First-principles data

PBE run on stishovite (SiO2) (P42/mnm) finished: total energy with respect to the P41212 structure = 47.98 meV per atom